Calculations on substitutional Po on the Te site (Po_Te) (next to 4 Ag and 2 Sb) in monoclinic Ag3SbTe4 (C2/m) (1 of 12 replaced) with r²SCAN yield a ΔE_sub of 0.2 eV.
Calculations on Ge substituting for C in Zr3AlC2 MAX phase (P63/mmc) (1 in 12) with HSE yield a ΔE_sub of 2.8 eV.
Calculations on substitutional Si on the Ge site (Si_Ge) in tetragonal GeLa2Ni4P3 (P-4m2) (1 of 4 replaced) with HSE yield a ΔE_sub of -0.3 eV.
Calculations on substitutional In on the Cd site (In_Cd) in tetragonal CdF2 (cadmium difluoride) (P4_2/mnm) (1 of 8 replaced) with MACE-MPA-0+D3(BJ) (machine-learned potential) yield a ΔE_sub of -0.9 eV.
With HSE, we obtain for substitutional Cd on the Hg site (Cd_Hg) in monoclinic Ag2GeHgSe2Te2 (C2) (1 of 4 replaced) a ΔE_sub of -0.7 eV.
With LDA, we obtain for substitutional Sb on the Si site (Sb_Si) in Heusler Co2FeSi (1 of 8 replaced) (remark: doubtful: it includes the strain energy of another functional's geometry) a ΔE_sub of 2.3 eV.
Calculations on substitutional In on the Au site (In_Au) in tetragonal Au2PtZn (P4/mmm) (1 of 16 replaced) with r²SCAN yield a ΔE_sub of -0.4 eV.
Calculations on substitutional Zn on the Li site (Zn_Li) (site 2 of 2) in tetragonal CaF8HfLi2 (I-4) (1 of 4 replaced) with r²SCAN yield a ΔE_sub of 5.1 eV.
Calculations on substitutional Ge on the Sb site (Ge_Sb) (site 1 of 2) in triclinic ordered InAs0.5Sb0.5 (P1) (1 of 8 replaced) with HSE yield a ΔE_sub of 1.2 eV.
With PET-OMat-S (machine-learned potential), we obtain for substitutional Zn on the Al site (Zn_Al) in tetragonal AlFe4Si3 (P4/mmm) (1 of 4 replaced) a ΔE_sub of 1.4 eV.
With r²SCAN, we obtain for substitutional In on the Sn site (In_Sn) in rhombohedral CaMn2O6Sn (R3) (1 of 4 replaced) a ΔE_sub of 0.2 eV.
With mBEEF, we obtain for substitutional Ca on the Sr site (Ca_Sr) in rhombohedral In2O6SnSr (R3) (1 of 4 replaced) (remark: doubtful: it includes the strain energy of another functional's geometry) a ΔE_sub of -0.3 eV.